Computed values

When C interstitial at the Si-core 90° basal Shockley partial dislocation in silicon carbide (space group P6₃mc) (4H polytype, Burgers vector 1/3⟨1-100⟩, line along ⟨11-20⟩, glide plane (0001), core structure: glide set, with the double-period reconstruction, one defect per 12.3 Å of line) is calculated with DFT (r2SCAN) (remark: not checked against measurements), the transition level above the bulk valence band (-1/-2, in the bulk) is 2.32 eV. When copper interstitial at the 30° Shockley partial in silicon (space group Fd3̄m) (Burgers vector 1/6⟨112⟩, line along ⟨110⟩, glide plane (111), core structure: glide set, with its core atoms paired along the line, one defect per 15.4 Å of line) is calculated with DFT (r2SCAN) (remark: not checked against measurements), the transition level above the bulk valence band (+1/0, at the core) is 0.63 eV and the transition level above the bulk valence band (+1/0, in the bulk) is 0.66 eV. When the V_Ga defect at the 30° Shockley partial with As core in gallium(III) arsenide (space group F4̄3m) (Burgers vector 1/6⟨112⟩, line along ⟨110⟩, glide plane (111), core structure: glide set, with its core atoms paired along the line, one defect per 16.0 Å of line) is calculated with DFT (r2SCAN) (remark: not checked against measurements; includes the potential of a charged line, which depends on the cell), the transition level above the bulk valence band (+1/-1, at the core) is 0.21 eV and the transition level above the bulk valence band (-1/-2, at the core) is 0.32 eV.